Calculated properties

alpha-quartz SiO2 (space group P3221), Pb on Si's site, charge 0, atom: O with 1 Si at 1.62 Å and 1 Pb at 2.01 Å, 2.0 Å from the defect | DFT (r2SCAN) | ground-state Bader charge of O -1.33 e | defect-induced change in the Bader charge on oxygen 0.29 e